First-principles data

We ran DFT-PBEsol on the Sr2TiO4 member of the Ruddlesden-Popper homologous series ((001) film clamped to the lattice of SrMoO3, space group Fmm2, the ideal Ruddlesden-Popper cell's axes a ≤ b) (remark: not checked against measurements; its symmetry isn't settled) and found that its length of lattice vector a is 3.951 Å, its lattice constant b is 3.951 Å, its c is 12.331 Å, its V_f.u. is 96.25 Å^3 and its average cation–anion–cation bond angle between linked octahedra is 178.3 deg. We ran LC-ωPBE-D3(BJ)/SMD//B3LYP-D4 on HCl-mediated In–P bond scission in the InP model cluster In(OH)2(H2O)-PH2 in water (3 more waters included explicitly, 1 mol dm⁻³ etchant with its components already associated, metal first takes up the new ligand) (remark: this method missed its lab check; the metal has fewer neighbors than in many solids, so may react far more easily than its film; the metal may hold too few waters; ωB97M-V's barriers on metals are below measured ones) and found that its Δ‡G at 25 °C (greatest increase from the reactants or any preceding local minimum) is 79.7 kJ/mol and its log10 of the Eyring rate constant per bond (s⁻¹) at 25 °C and 1 M preassociated etchant is -1.2.